the reaction CH3CCHC* → CH2CCHC* + H* on Co(0001) by harmonic transition-state theory on RPBE//rev-vdW-DF2 -> log10 k_fwd (s⁻¹) at 200 °C 7.5, log10 k_fwd (s⁻¹) at 300 °C 8.4, log10 k_fwd (s⁻¹) at 400 °C 9.0, log10 of the reverse rate constant in s⁻¹ at 300 °C, per site at unit coverages 9.0